First-principles data

Formula	Symmetry	Method	Mean atomic volume [Å³/atom]
cubic Pd-Ga compound Pd<sub>3</sub>Ga<sub>7</sub>	Im-3m, #229	r²SCAN	16.9
monoclinic yttrium iridium silicide Y<sub>3</sub>Ir<sub>7</sub>Si<sub>4</sub>	C2/m, #12	r²SCAN	16.2
tetragonal thallium cadmium trifluoride (TlCdF<sub>3</sub>)	P4/nmm, #129	r²SCAN+rVV10	16.4
triclinic scandium vanadium carbide Sc<sub>6</sub>V<sub>24</sub>C<sub>25</sub>	P1, #1	r²SCAN	10.4
Hg2Mo3Br8	P-1	r²SCAN+rVV10	28.2
tetragonal yttrium nickel silicide YNi<sub>6</sub>Si<sub>6</sub>	P-4b2, #117	r²SCAN	12.6
KLa2AgTe4	P21/c	r²SCAN	36.7
MgZn4S5	P21	r²SCAN	19.6